Calculated properties

Q: What does DFT-LDA give for KYInTaO6 (space group P4mm) (remark: doubtful)?
A: The hole mass (harmonic mean over directions) is 1.642 m_e.

Task: estimate the BLYP result for 2H-SiC (under +1.5% shear between [1-100] and [0001]).
Answer: hole mass (harmonic mean over directions) 0.654 m_e, energy relative to the unstrained cell 1.175 meV/atom and shear stress 2.284 GPa
Experiment gives unstrained SiC (6H, P63mc) a hole mass of 1 m_e.

Task: estimate the LAK result for Ruddlesden-Popper Sr2TiO4.
Answer: hole mass (harmonic mean over directions) 1.531 m_e

Task: estimate the r2SCAN meta-GGA result for a sheet of GeSnS2Se2.
Answer: hole mass (harmonic mean over directions) 0.445 m_e

Task: estimate the r²SCAN+rVV10 result for Ge8SSe7 (space group Pm).
Answer: hole mass (harmonic mean over directions) 0.405 m_e

Q: What does r2SCAN meta-GGA give for InBiC3N6 (space group R3c)?
A: The hole mass (harmonic mean over directions) is 2.444 m_e.

Q: What does DFT (PBE) give for LaF3 (space group Pnma) (+0.5% uniaxial strain along [100]) (remark: doubtful: the result may have an error that comes from the set-up or the analysis)?
A: The hole mass (harmonic mean over directions) is 8.167 m_e.

Task: estimate the DFT (PBE) result for YAlN2 (space group P4/mmm).
Answer: hole mass (harmonic mean over directions) 0.226 m_e

Task: estimate the DFT (PBE) result for BaSrHf2O6 (space group Fm-3m) (remark: doubtful).
Answer: hole mass (harmonic mean over directions) 1.221 m_e

Q: What does DFT (PBEsol) give for orthorhombic ZnSiN2 (under biaxial strain of -0.5% in the (001) plane) (remark: doubtful)?
A: The hole mass (harmonic mean over directions) is 1.160 m_e.

Task: estimate the DFT (PBE) result for NaMnO2 (space group P-1) (at a pressure of 4.5 GPa) (remark: doubtful).
Answer: hole mass (harmonic mean over directions) 3.176 m_e

Task: estimate the DFT (PBE) result for MgZn3Sn2Si2N8 (space group C2) (-1.2% uniaxial strain along [100]).
Answer: hole mass (harmonic mean over directions) 1.201 m_e, energy relative to the unstrained cell 1.185 meV/atom and uniaxial stress, positive in tension -2.516 GPa